First-principles data

revTPSS run on Mg2Au3Ag4 (space group C2/m, no. 12), at 20 GPa finished: D(E) averaged from about 0.2 eV below to about 0.2 eV above E_F = 0.224 states/eV per atom
PET-OMat-S (machine-learned potential) run on La4Au3Ge (space group Pmm2, no. 25) (remark: without LO-TO splitting) finished: top zone-centre optical mode = 135 cm⁻¹
r2SCAN run on RbAg3F6 (space group Cmmm, no. 65) finished: D(E) averaged from about 0.2 eV below to about 0.2 eV above E_F = 0.422 states/eV per atom
r²SCAN+rVV10 run on Ba2MnSeO6 (space group P4/mmm, no. 123) (remark: not the ground state) finished: net magnetic moment μ = 0.33 μB/atom
EAM (force field) run on Ta3W2Mo3 (space group Immm, no. 71), +2.4% uniaxial strain along [010] finished: mean atomic volume = 16.7 Å³ per atom
r2SCAN run on ZrTiPt2Si2 (space group P-4m2, no. 115) finished: orientationally averaged effective hole mass (harmonic average) = 0.570 mₑ, G_VRH = 73.11 GPa, polycrystalline Young's modulus (Hill) = 192.2 GPa, single-crystal elastic constant C11 = 282.5 GPa, single-crystal elastic constant C12 = 99.35 GPa
HSE06 run on La3In2Ga (space group P-3m1), +1.6% biaxial strain in the (11-20) plane, other dimensions held finished: D(E) averaged from about 0.2 eV below to about 0.2 eV above E_F = 0.354 states/eV per atom, ΔE vs. the undeformed cell = 5.784 meV atom⁻¹, average in-plane stress (tensile positive) = 1.893 GPa
PBEsol run on Ru3CuAl4 (space group P2/m, no. 10) finished: formation energy per atom = -0.48 eV per atom